Simulation summary

BN (space group F-43m), Mg on B's site; r²SCAN; Bader charge on Mg for defect charge state q = +1 1.67 e; Bader charge on Mg for defect charge state q = -1 1.67 e